Simulation summary

| Crystal | Space group | Case | Method | Remark | Result |
|---|---|---|---|---|---|
| Mo-Cu compound Mo3Cu2 | I4/mmm | - | r2SCAN+SOC | - | density of states within about 0.2 eV of the Fermi energy 0.825 states/eV per atom |
| Sr-Mg-Sn compound SrMg2Sn2 | I4/mmm | [110] axis strained uniaxially by +1.2% | DFT-HSE06 | - | density of states within about 0.2 eV of the Fermi energy 0.236 states/eV per atom; strain-induced change in total energy 0.560 meV per atom; uniaxial stress (tension positive) 0.526 GPa |
| Ti-Rh-Cu compound Ti4RhCu | P4/mmm | - | OFR2 | - | density of states within about 0.2 eV of the Fermi energy 0.573 states/eV per atom |
| Pb3Ge5 (lead germanide) | Amm2 | +2.25% (010) biaxial strain | DFT-HSE06 | - | density of states within about 0.2 eV of the Fermi energy 0.159 states/eV per atom; strain-induced change in total energy 7.256 meV per atom; average in-plane stress (tensile positive) 1.760 GPa |
| WAg | P4/nmm | - | DFT-PBEsol | - | density of states within about 0.2 eV of the Fermi energy 0.393 states/eV per atom |
| Ti-Pt-Pd compound TiPtPd2 | P4/mmm | using the HfPtPd2 cell parameters | mBEEF | - | density of states within about 0.2 eV of the Fermi energy 0.332 states/eV per atom; average v_F 2.692 10⁵ m/s |
| Cd-Pt-Ag compound Cd2PtAg | P4/mmm | using the Mg2PtAg cell parameters | DFT-HSE06 | - | density of states within about 0.2 eV of the Fermi energy 0.253 states/eV per atom; average v_F 11.62 10⁵ m/s |
| TaNbCu3Al3 | P4mm | -3% biaxial strain in the (001) plane | DFT-PBEsol | - | density of states within about 0.2 eV of the Fermi energy 0.502 states/eV per atom; strain-induced change in total energy 19.25 meV per atom; average in-plane stress (tensile positive) -7.587 GPa |
| Ga3SbNAs3 | Amm2 | on the lattice of Ga3AlNAs3 | DFT-r2SCAN | - | density of states within about 0.2 eV of the Fermi energy 0.309 states/eV per atom |
| Ba-Au-Zn compound Ba2Au2Zn | Immm | using the Ba2Rh2Zn cell parameters | TM | - | density of states within about 0.2 eV of the Fermi energy 0.526 states/eV per atom |
| ZrWSe2Te2 | P3m1 | - | rVV10 | - | density of states within about 0.2 eV of the Fermi energy 0.362 states/eV per atom; Voigt–Reuss–Hill shear modulus 22.18 GPa; E_Hill 55.26 GPa; elastic constant C11 87.09 GPa; elastic constant C12 19.17 GPa; elastic constant C13 19.32 GPa |
| TiHfWC3 (titanium hafnium tungsten carbide) | Imm2 | - | r2SCAN+SOC | - | density of states within about 0.2 eV of the Fermi energy 0.288 states/eV per atom |
| Sc3As2S | Immm | -2% biaxial strain in the (100) plane | DFT-HSE06 | doubtful: the average over energy may be far from the value at the Fermi level itself, and can even change the other way | density of states within about 0.2 eV of the Fermi energy 0.220 states/eV per atom |
| Nb-Au compound NbAu | P4/nmm | - | DFT-PBEsol | - | density of states within about 0.2 eV of the Fermi energy 0.805 states/eV per atom; average v_F 5.074 10⁵ m/s; elastic constant C11 252.4 GPa; elastic constant C12 136.6 GPa; elastic constant C13 160.7 GPa; elastic constant C33 266.1 GPa |
| Ti-Pd compound Ti5Pd | P4/mmm | - | PBEsol+SOC | - | density of states within about 0.2 eV of the Fermi energy 1.274 states/eV per atom |
| As4GeHg2Si | I-42m | - | r2SCAN+SOC | - | density of states within about 0.2 eV of the Fermi energy 0.148 states/eV per atom |
| Ti2Se (titanium selenide) | P63/mmc | using the Hf2Se cell parameters | HISS | - | density of states within about 0.2 eV of the Fermi energy 0.560 states/eV per atom |
| Nb-Zr-Cu compound NbZrCu2 | P4mm | - | DFT-PBEsol | - | density of states within about 0.2 eV of the Fermi energy 0.469 states/eV per atom; average v_F 4.411 10⁵ m/s; Voigt–Reuss–Hill shear modulus 43.24 GPa; E_Hill 118.6 GPa; elastic constant C11 178.9 GPa; elastic constant C12 131.2 GPa |
| ScInSe2 (scandium indium selenide) | R3m | - | DFT (LDA) | - | density of states within about 0.2 eV of the Fermi energy 0.063 states/eV per atom |
| full-Heusler Pd2ScSn | - | [001] axis strained uniaxially by +2% | HSE03 | - | density of states within about 0.2 eV of the Fermi energy 0.384 states/eV per atom; average v_F 6.174 10⁵ m/s |
| Lu-Zr-Ag compound Lu2Zr2Ag | I4/mmm | using the Sc2Zr2Ag cell parameters | DFT-HSE06 | - | density of states within about 0.2 eV of the Fermi energy 0.979 states/eV per atom |
| In5PSb4 | R3m | - | DFT-HSE06 | - | density of states within about 0.2 eV of the Fermi energy 0.028 states/eV per atom |
| As2HfSi2Zr | P4mm | using the HfZrGe2As2 cell parameters | HSE12s | doubtful | density of states within about 0.2 eV of the Fermi energy 0.275 states/eV per atom |
| CNVZr | R-3m | using the VTiCN cell parameters | DFT-PBEsol | - | density of states within about 0.2 eV of the Fermi energy 0.379 states/eV per atom |